First-principles data

formula & symmetry & case & functional & result \\
\hline
Si & Fd-3m & ordered alloy with B on 1 of 8 Si sites, neutral Si7B cell of symmetry P-43m, in tension along [111], other stresses relaxed & r2SCAN & energy relative to the unstrained structure at 1% tensile strain 0.9 meV atom⁻¹; energy relative to the unstrained structure at 2.5% tensile strain 5.4 meV atom⁻¹; energy relative to the unstrained structure at 5% tensile strain 20.8 meV atom⁻¹; energy relative to the unstrained structure at 7.5% tensile strain 46.7 meV atom⁻¹; energy relative to the unstrained structure at 10% tensile strain 83.6 meV atom⁻¹; energy relative to the unstrained structure at 12.5% tensile strain 130.3 meV atom⁻¹ \\
AlN & P6$_{3}$mc, hexagonal & ordered alloy with Sc substituting for 1 of 4 Al atoms, wurtzite-type, uncharged Al$_{3}$ScN$_{4}$ cell in space group P3m1 with full (0001) monolayers of Sc, [0001] tensile loading with all other stresses relaxed to zero & r2SCAN & energy relative to the unstrained structure at 15% tensile strain 206.4 meV atom⁻¹; energy relative to the unstrained structure at 16.5% tensile strain 241.6 meV atom⁻¹; energy relative to the unstrained structure at 17.5% tensile strain 266.7 meV atom⁻¹; energy relative to the unstrained structure at 18.8% tensile strain 296.2 meV atom⁻¹; energy relative to the unstrained structure at 20% tensile strain 323.7 meV atom⁻¹ \\